{"formula": "gas-phase reaction B(allyl)Cl2 → BCl2 + allyl", "xc": "PBE0-D3(BJ)", "d_min(B-C) to the leaving ligand in the reactant [Å]": 1.562, "longest B–C distance to the leaving group in the reactant [Å]": 3.657, "Σ(Wiberg-Mayer bond orders) to the leaving ligand": 1.03, "relaxed force constant of the cleaved bond, before cleavage [N/m]": 370, "net Bader charge on the leaving group in the reactant [e]": -0.60, "unrelaxed electronic dissociation energy [kJ mol⁻¹]": 452}